Simulation summary

ωB97M-V//ωB97X-D3(BJ) predicts that the metathesis reaction In(CH₃)₃ + SnCl₄ → In(CH₃)₂Cl + Sn(CH₃)Cl₃ in the gas phase (remark: not checked against measurements) has an enthalpy change of the reaction at 298 K of -94.7 kJ mol⁻¹, a ΔG_rxn (100 °C, 1 bar) of -97.2 kJ mol⁻¹, a ΔG_rxn (200 °C, 1 bar) of -97.9 kJ mol⁻¹, a ΔG_rxn (300 °C, 1 bar) of -98.6 kJ mol⁻¹ and a ΔG_rxn (400 °C, 1 bar) of -99.2 kJ mol⁻¹.